{"formula": "BaPtAuIn", "sg": "No. 160", "xc": "r2SCAN-L", "volume [Å³/atom]": 27.0}
{"formula": "Mg2ZrS3O", "sg": "No. 8", "xc": "r2SCAN", "volume [Å³/atom]": 21.3}
{"formula": "SrRuIrSe6", "sg": "No. 149", "xc": "optB88-vdW", "volume [Å³/atom]": 24.6}
{"formula": "Ga2NP", "sg": "No. 31", "xc": "r2SCAN+D4", "volume [Å³/atom]": 15.2}
{"formula": "NbVFe", "sg": "Imma", "xc": "HSE06", "volume [Å³/atom]": 13.5}
{"formula": "Ir3Pd3Ge2Si", "sg": "No. 38", "xc": "PBEsol", "volume [Å³/atom]": 14.4}
{"formula": "AgPt2Ga", "sg": "No. 139", "xc": "WC", "volume [Å³/atom]": 15.2}
{"formula": "Au2HgPbTe4", "sg": "No. 121", "xc": "PBEsol", "volume [Å³/atom]": 33.4}